DFT results

A neutral S atom on Si's site in H/Si(001)-(2×1) surface subjected to −3.0% in-plane biaxial strain (2.22 nm² supercell) was studied in r²SCAN+rVV10 (remark: a carrier lies partly on the slab's underside; a state is metallic, and so sensitive to the k-mesh), where its mean length of the S atom's bonds to the host (in the top atomic layer, without that site's H) equals 2.30 Å.